Simulation summary

We ran r2SCAN shifted to the HSE06 gap on CaCuF4 (space group Pnc2) and found that its photon energy hν at the 1 per micron onset of direct absorption is 4.38 eV, its theoretical absorption threshold measured from the band-gap energy is 0.40 eV, its photon energy hν at the 10 per micron onset of direct absorption is 4.44 eV, its direct absorption coefficient at 589 nm is 0.00 per μm and its limiting efficiency of a 0.5-micrometre-thick solar cell based on the direct absorption spectrum is 0.0 %.